When Sb substituting for Mo in 2H-MoSe2 (space group P63/mmc) (under +3% of biaxial strain in the (0001) plane, 1 in 8) is calculated with PBE+D3(BJ), the total magnetic moment per cell is 0.987 Bohr magnetons and the maximum spin magnetic moment on a single atom is 0.236 Bohr magnetons.
When a neutral F vacancy in AlF3 (space group Pm-3m) (32-atom cell) is calculated with r2SCAN (remark: doubtful), the total magnetic moment per cell is 1 Bohr magnetons.
When a neutral V_H center (site 2 of 2) in NaH2As3O9 (space group No. 2) (30-atom host supercell) is calculated with r2SCAN, the total magnetic moment per cell is 1 Bohr magnetons and the maximum spin magnetic moment on a single atom is 0.568 Bohr magnetons.
We ran PBEsol on a neutral P-on-Mn antisite in a sheet of MnPS3 (30-atom cell) (remark: not the ground state) and found that its total magnetic moment per cell is 24 Bohr magnetons and its maximum spin magnetic moment on a single atom is 4.148 Bohr magnetons.
We ran r2SCAN on Nb substituting for Se in glaserite-type K3NaSe2O8 (space group P-3m1) (1 in 6) and found that its total magnetic moment per cell is 1 Bohr magnetons and its maximum spin magnetic moment on a single atom is 0.475 Bohr magnetons.
We ran r2SCAN on a neutral S vacancy (4-fold site) in a sheet of NiGa2S4 (28-atom cell) (remark: doubtful: the moment doesn't fit the electron count, so bands are partly filled on this k-mesh) and found that its total magnetic moment per cell is 7.778 Bohr magnetons and its maximum spin magnetic moment on a single atom is 1.389 Bohr magnetons.
When a C_N center in ScIn3N4 (space group No. 215) (on 1 of 16 sublattice sites) is calculated with PBEsol, the total magnetic moment per cell is 0.997 Bohr magnetons and the maximum spin magnetic moment on a single atom is 0.330 Bohr magnetons.
When a neutral Cu_i center in magnesium telluride (space group No. 216) (32-atom host supercell) is calculated with LAK (remark: doubtful), the total magnetic moment per cell is 1.002 Bohr magnetons.
We ran PBEsol on a B_Si center in α-cristobalite silica (space group No. 92) (with 25% boron) and found that its total magnetic moment per cell is 1 Bohr magnetons and its maximum spin magnetic moment on a single atom is 0.192 Bohr magnetons.
We ran PBE on a neutral V_Rb center in orthorhombic perovskite rubidium niobate (30-atom host supercell) (remark: doubtful) and found that its total magnetic moment per cell is 0.136 Bohr magnetons and its maximum spin magnetic moment on a single atom is 0.017 Bohr magnetons.
When a neutral V_P center (site 1 of 2) in MgP2Mo2O10 (space group No. 1) (30-atom host supercell) is calculated with PBE, the total magnetic moment per cell is 3 Bohr magnetons.
When a neutral As vacancy in NaBiAsBr (space group R3m) (28-atom cell) is calculated with r2SCAN+D3(BJ), the total magnetic moment per cell is 0.999 Bohr magnetons and the maximum spin magnetic moment on a single atom is 0.141 Bohr magnetons.